Simulation summary

| compound | space group | case | theory | substitution energy [eV] |
|---|---|---|---|---|
| K2AcBiSe4 | P2/m | substitutional Ba on the Ac site, substitution level 1/4 | PBEsol | 2.10 |